BN/IrAl(110) with mixed Al/Ir termination / optB88-vdW//rev-vdW-DF2 (remark: the same calculation in rev-vdW-DF2 missed its lab check) / E_form (ref. BH3(g), NH3(g), H2(g)): -0.72 eV
adsorbed Zn(C2H5)2F on Ru(0001) / RPBE//rev-vdW-DF2 (remark: the same calculation in rev-vdW-DF2 missed its lab check; some starts fell apart, so it may be short-lived) / formation energy referenced to solid Zn and gas-phase CH4, HF and H2: 3.72 eV
NH2 adsorbed on Al-terminated θ-CuAl2(001) / rev-vdW-DF2 (remark: this method missed its lab check) / formation energy referenced to gas-phase NH3 and H2: -1.25 eV
BH2 on Br-precovered Mo(110) (6.2 Br/nm²), periodic surface cell of 1.12 square nanometres / optB88-vdW//rev-vdW-DF2 (remark: the same calculation in rev-vdW-DF2 missed its lab check on clean surfaces) / formation energy referenced to gas-phase BH3 and H2: -1.82 eV / shift in adsorption energy vs. the clean surface (positive if weaker): 0.48 eV
N on O's site in amorphous In-Ga-Zn oxide (In:Ga:Zn = 2:1:1), at an O site originally bonded to Zn at 1.99 Å, Zn at 2.02 Å, In at 2.15 Å, In at 2.17 Å, Fermi level at the conduction band minimum, against ½N2 and ½O2 / DD-PBE0 (remark: a learned potential made the glass; not checked against measurements, and a related check on crystals missed; a single hole may be bound too weakly; one site in one model) / defect formation energy, q = 0: 4.96 eV
vacant S site near the interface between a monolayer of MoS2 and its h-BN overlayer, 1.5 Å into the monolayer MoS2 from interface 2, at a site bonded to 3 Mo, Fermi level at the VBM of monolayer MoS2, against orthorhombic S8 / r²SCAN+rVV10 (remark: one site in one model; includes a wider rearrangement of the stack; not converged with the cell's size; not checked against measurements) / formation energy (q = 0): 3.06 eV
SiH on CO/Rh(111) at a precoverage of 7.9 CO/nm², periodic surface cell of 1.01 square nanometres / rev-vdW-DF2 (remark: this method missed its lab check on clean surfaces) / formation energy referenced to gas-phase SiH4 and H2: -1.38 eV / shift in adsorption energy vs. the clean surface (positive if weaker): 0.47 eV
interstitial O in amorphous In-Zn oxide (In:Zn = 5:1), at a site where it rests at charge 0 as a peroxide ion, with O bonded to In at 2.31 Å, In at 2.36 Å, In at 2.42 Å, and O bonded to Zn at 2.06 Å, In at 2.20 Å, In at 2.39 Å, Fermi level at the conduction band minimum, against ½O2 / HSE06 (relaxed in HSE06) (remark: a learned potential made the glass; not checked against measurements, and a related check on crystals missed; one site in one model) / defect formation energy, q = 0: 0.42 eV / defect formation energy, q = -2: -0.28 eV
Cl_O defect in a-Ga-Zn-O (Ga/Zn = 2/1), O site, d(Ga–O) = 1.86, 1.92, 2.02 Å in the defect-free cell, E_F = E_CBM, chemical potentials from ½Cl2 and ½O2 / HSE06 (remark: a learned potential made the glass; not checked against measurements; one site in one model) / defect formation energy, q = +1: 2.43 eV / defect formation energy, q = -1: 2.50 eV
one added water molecule (whole or as two hydroxyls) in amorphous In-Ga-Zn oxide (In:Ga:Zn = 2:1:2), at a site beside a void where it rests at charge 0 as two hydroxyls, with O bonded to Zn at 1.90 Å, In at 2.18 Å, and O bonded to Zn at 2.06 Å, Zn at 2.16 Å, Zn at 2.22 Å, Fermi level at the conduction band minimum, against water vapour / DD-PBE0 (remark: a learned potential made the glass; not checked against measurements, and a related check on crystals missed; without dispersion; one site in one model; includes a lasting rearrangement of the glass) / defect formation energy, q = 0: -0.52 eV
Ta(HBr)(NH)Br2 adsorbed on N-terminated ε-TaN(10-11) / optB88-vdW//rev-vdW-DF2 (remark: the same calculation in rev-vdW-DF2 missed its lab check; some starts fell apart, so it may be short-lived) / formation energy referenced to solid Ta and gas-phase HBr, NH3 and H2: -6.40 eV
an O vacancy near the interface of amorphous Al2O3 on amorphous SiO2, 0.6 Å into the amorphous Al2O3 from interface 1, at a site bonded to 1 Al + 1 Si, Fermi level at the VBM of amorphous Al2O3, against O2 molecules / HSE06 (remark: one site in one model; not checked against measurements) / formation energy (q = +1): 3.28 eV / formation energy (q = 0): 5.31 eV